[PBEsol] tetragonal RbMnP(1 0 0) in No. 129, 13.4 Å thick: surface energy σ = 0.7 J/m2